Simulation summary

1. Cs2AlH3 [P6_3mc]: r2SCAN meta-GGA density 3.00 g/cm³, energy above competing phases 24 meV/atom, cohesive energy 2.24 eV/atom
2. InTaO3 [Pm-3m]: r²SCAN+rVV10 density 8.75 g/cm³, energy above competing phases 200 meV/atom, cohesive energy 6.24 eV/atom
3. Na2PtO3 [Fddd]: r2SCAN meta-GGA density 7.20 g/cm³, energy above competing phases -108 meV/atom, cohesive energy 4.06 eV/atom
4. LuO(SH) [P4/nmm]: r²SCAN+rVV10 density 6.33 g/cm³, energy above competing phases 53 meV/atom, cohesive energy 5.39 eV/atom
5. Li2LaTe2 [I4/mmm]: DFT (PBE) density 5.45 g/cm³, energy above competing phases 94 meV/atom, cohesive energy 3.63 eV/atom, states at Fermi level 0.40 per eV per atom
6. EuNbO4 [I4_1/amd]: r2SCAN meta-GGA density 5.63 g/cm³, energy above competing phases 128 meV/atom, cohesive energy 6.36 eV/atom
7. CsCr5Te8 [C2/m]: DFT (PBE) density 6.02 g/cm³, energy above competing phases -31 meV/atom, cohesive energy 3.23 eV/atom, states at Fermi level 0.05 per eV per atom
8. ZnZrF6 [R-3]: DFT (PBE) density 3.38 g/cm³, energy above competing phases -40 meV/atom, cohesive energy 5.00 eV/atom
9. Na2PtSe2 [Cmc2_1]: r²SCAN+rVV10 density 6.01 g/cm³, energy above competing phases -27 meV/atom, cohesive energy 3.70 eV/atom
10. Na3Al(BO3)2 [P-1]: r2SCAN meta-GGA density 2.96 g/cm³, energy above competing phases 37 meV/atom, cohesive energy 5.55 eV/atom
11. Cs3Bi [Fm-3m]: r²SCAN+rVV10 density 5.14 g/cm³, energy above competing phases -106 meV/atom, cohesive energy 1.75 eV/atom; vs lab value: density = 4.92 g/cm³ (β)
12. URhIn [P-62m]: r2SCAN meta-GGA density 11.83 g/cm³, energy above competing phases 20 meV/atom, cohesive energy 4.96 eV/atom, states at Fermi level 0.99 per eV per atom
13. AgPdCrF6 [R3]: DFT (PBE) density 4.85 g/cm³, energy above competing phases 24 meV/atom, cohesive energy 3.67 eV/atom
14. TiNb4Al2Si [I4/mcm]: DFT (PBE) density 6.22 g/cm³, energy above competing phases 37 meV/atom, cohesive energy 6.00 eV/atom, states at Fermi level 0.84 per eV per atom
15. Cs2AgSbI6 [P-3m1]: r²SCAN+rVV10 density 4.99 g/cm³, energy above competing phases 11 meV/atom, cohesive energy 2.57 eV/atom
16. EuCdO2 [R-3m]: r2SCAN meta-GGA density 8.28 g/cm³, energy above competing phases 159 meV/atom, cohesive energy 4.35 eV/atom, states at Fermi level 0.64 per eV per atom
17. Eu3BeON2 [P4/mmm]: r2SCAN meta-GGA density 7.63 g/cm³, cohesive energy 4.91 eV/atom, states at Fermi level 0.37 per eV per atom
18. Mg2NbN3 [Cmcm]: r2SCAN meta-GGA density 4.15 g/cm³, cohesive energy 5.26 eV/atom
19. NbNiAs [Pnma]: DFT (PBE) density 8.72 g/cm³, energy above competing phases -33 meV/atom, cohesive energy 5.45 eV/atom, states at Fermi level 0.19 per eV per atom
20. NaCdPb2 [I4/mmm]: DFT-LDA density 9.06 g/cm³, states at Fermi level 0.41 per eV per atom
21. NaPbFe2O6 [Pc]: r2SCAN meta-GGA density 6.90 g/cm³, cohesive energy 4.41 eV/atom, states at Fermi level 0.107 per eV per atom
22. FeRuSb [F-43m]: DFT (PBE) density 8.43 g/cm³, energy above competing phases 201 meV/atom, cohesive energy 4.70 eV/atom, states at Fermi level 0.34 per eV per atom
23. Pb2PtO6 [Pnnm]: r2SCAN meta-GGA density 8.56 g/cm³, energy above competing phases 34 meV/atom, cohesive energy 3.97 eV/atom
24. La2UN3 [Immm]: r2SCAN meta-GGA density 9.11 g/cm³, energy above competing phases 18 meV/atom, cohesive energy 6.19 eV/atom, states at Fermi level 0.51 per eV per atom